{"formula": "indium", "sg": "Im-3m", "case": "(001) facet, 7.4 Å thick layer", "xc": "r2SCAN+D4", "surface energy per unit area [J/m²]": 0.46, "experimental value": "In (I4/mmm): mean surface energy 0.63 J/m² (generally measured just below the melting point)"}
{"formula": "WGeSi", "sg": "Cmcm", "case": "(001) facet, 9.2 Å thick layer", "xc": "LDA", "theoretical energy gap [eV]": 0.00}